Computed values

When Si incorporated on the Al sublattice adjacent to Hf incorporated on the Al sublattice (Si_Al–Hf_Al) in wurtzite AlN (P63mc) (charge -1, spin 1/2, about Cs symmetry, nucleus: N with 1 Si at 1.87 Å and 3 Al at 1.90 to 1.92 Å, 3.95 Å from the atom with the most spin, mean of 2 alike) is calculated with DD-PBE0 on HSE06 geometries, the ¹⁴N isotropic hyperfine coupling constant is 12.2 MHz, the dipolar hyperfine coupling T of ¹⁴N (A∥ = A_iso + 2T) is 1.10 MHz, the quadrupolar coupling constant CQ for nitrogen-14 is 1.02 MHz and the Voronoi spin population of the atom is 0.024 electrons.